One impact of a neutral 4 eV Xe atom on pristine platinum (111) surface (incidence angle 45° from the surface normal, impact parameters 1.30 and 0.93 Å to two top-layer Pt atoms, slab at 0 K, at peak force on the projectile) was studied in r²SCAN+rVV10 on r²SCAN geometries (remark: not checked against measurements; one trajectory, not a mean), where its E_pot relative to the resting slab plus the isolated projectile equals 1.40 eV.
Within ωB97M-V with measured sublimation enthalpies and rev-vdW-DF2's formation energy of the solid, the reaction Pt(acac)2(g) + SiH3CH3(g) → PtSi(s) + 2 CH3C(O)CHCCH2(g) + HCHO(g) + 2 H2(g) + H2O(g) (acac: acetylacetonate) (remark: this method missed its lab check) is found to have a reaction enthalpy at 298 K of 2.06 eV.
Within PBEsol ΔSCF on r²SCAN+rVV10 geometries, a C atom (in C4H10AlO; bonded to H, O and 2 C) of reacted AlMe2(OiPr) (split into C4H10AlFO (with F from the slab, on F) and CH3 (on Si)) on β-Si3N4(0001) with 6.0 F and 6.0 NH per nm² (adsorbed at an areal density of 0.67/nm²) (remark: its lab check passed, but had no case like this; other products may be lower) is found to have a BE(C 1s) relative to E_vac of the surface prior to adsorption (single-line experimental calibration) of 291.29 eV.
As on Si's site next to interstitial H in α-quartz SiO2 [P3221] (net spin 0 μB at charge +2 and 1 μB at charge +1) was studied in HISS (remark: it has rearranged away from the named sites; one charge is never the lowest (negative U); the pair isn't bound at some charges; one vibration describes it poorly; such values missed their lab check), where its Huang–Rhys factor for lattice relaxation after the charge-state change +1 → +2, evaluated in charge state +2 equals 42, its effective phonon energy ħΩ in charge state +2, along the +2/+1 configuration coordinate equals 86 meV, its Huang–Rhys factor for lattice relaxation after the charge-state change +2 → +1, evaluated in charge state +1 equals 35, its effective phonon energy ħΩ in charge state +1, along the +2/+1 configuration coordinate equals 98 meV and its emission FWHM at 0 K for electron capture in charge state +2 equals 0.53 eV.
Within ωB97M-V//ωB97X-D3(BJ), gaseous Mo(HCOO)Cl3 (remark: the singlet is spin-contaminated, so the true gap may be twice this) is found to have an energy of the singlet state with respect to the triplet state of 35.8 kJ mol⁻¹.
Within HSE06, Sb_Ge in rutile germanium(IV) oxide [No. 136] (defect charge of +1) is found to have a Sb self-force constant along the softest principal axis of 36.1 eV/Å², an on-site force constant of Sb along the intermediate principal axis of 40.8 eV/Å² and an on-site IFC of Sb (stiffest axis) of 58.3 eV/Å².
Within r²SCAN+rVV10, the reaction SnCl4 → SnCl3* + Cl* on Si(100)-(2×1), with one H on each dimer atom (1.18 nm² cell) is found to have a d_TS(Cl–Si) of the bond formed in the reaction of 2.44 Å, an interatomic Si–Si distance at the TS for a bond that breaks of 2.67 Å and a lower bound on the saddle-point imaginary frequency of 256 cm^-1.
Within HSE06 on r²SCAN geometries, a Ga atom (bonded to 4 O at 1.83 to 1.86 Å) in amorphous Ga-Zn-O with Ga:Zn = 1:1 (quenched structure 2, no defects) (remark: such values missed their lab check; a learned potential made the glass; the sign means little, as η is near 1) is found to have a C_Q(⁷¹Ga) of -12.9 MHz.
iron grain-boundary diffusion along the CSL Σ5 (210)[001] symmetric tilt boundary in face-centred cubic copper was studied in RPBE (remark: the same calculation in r2SCAN missed its lab check; may depend on the cell's width), where its activation energy Q for diffusion parallel to [001], incl. any defect formation equals 0.70 eV, its activation energy Q for diffusion parallel to [1-20], incl. any defect formation equals 0.72 eV, its activation energy in the easiest direction minus the bulk value equals -1.06 eV and its lowest grain-boundary diffusion activation energy relative to bulk, including the segregation energy equals -1.08 eV.
an As dangling-bond defect (two Ga back bonds) in the near-interface region of the Al2O3/GaAs(001) stack with As-terminated GaAs (0.7 Å into the GaAs from interface 1, the upper As-terminated (001) face of GaAs against Al2O3, total charge +1, reaction: As-H + H on an anion → bare As + H2) was studied in HISS + transition-state theory with a kT/h prefactor (remark: one path at one site in one model; the bonds that change differ from those named; not checked against measurements), where its log10(k_forward [s⁻¹]), ZPE included, at 125 °C equals 10.3, its log10(k_forward [s⁻¹]), ZPE included, at 400 °C equals 11.6, its zero-point-corrected log10 of the reverse reaction rate in s⁻¹ at 125 °C equals -15.6 and its zero-point-corrected log10 of the reverse reaction rate in s⁻¹ at 400 °C equals -3.7.
Within ωB97M-V//PBE0-D3(BJ), the gas-phase reaction SeEt2 → SeHEt + C2H4 (remark: not checked against measurements) is found to have a ΔH_298K for the reaction of 93.4 kJ mol⁻¹, a reaction Gibbs free energy at 298 K and 1 bar of 44 kJ mol⁻¹, a reaction Gibbs free energy at 500 K and 1 bar of 9 kJ mol⁻¹ and a reaction Gibbs free energy at 700 K and 1 bar of -25 kJ mol⁻¹.
CH3N(CH)NH2 on the (0001) surface of cobalt was studied in rev-vdW-DF2 (remark: this method missed its lab check), where its formation energy referenced to gas-phase CH4, NH3 and H2 equals 2.89 eV.